Calculated properties

GW (G0W0 from PBE) predicts that BeZnS2 [P3m1] (+2% uniaxial strain along [0001]) has a calculated minimum direct energy gap of 4.378 eV.
PBE gives LaPb3 [Pm-3m] (remark: doubtful) a ⟨v<sub>F</sub>⟩ of 5.052 10⁵ m/s.
PET-OMAD-S (machine-learned potential) predicts that Al<sub>2</sub>InP<sub>2</sub>Sb [P3m1, trigonal] has an elastic tensor component C<sub>44</sub> of 26.11 GPa, a Voigt-Reuss-Hill Poisson ratio ν<sub>VRH</sub> of 0.316, a H<sub>V</sub> (empirical estimate) of 4.078 GPa, a longitudinal wave velocity of the polycrystalline aggregate of 5.004 km s⁻¹, a S-wave velocity of the polycrystalline material of 2.597 km s⁻¹ and a θ<sub>D</sub> from the mean sound velocity of 298.5 K.
r2SCAN predicts that D022 tantalum trialuminide [I4/mmm, tetragonal] has a mean density of states in a window of roughly ±0.2 eV centred on E<sub>F</sub> of 0.134 states/eV per atom, a Voigt–Reuss–Hill shear modulus of 115.5 GPa, a VRH-averaged elastic modulus E of 273.1 GPa, an elastic tensor component C<sub>11</sub> of 269.4 GPa, an elastic tensor component C<sub>12</sub> of 104.2 GPa and an elastic tensor component C<sub>13</sub> of 59.80 GPa.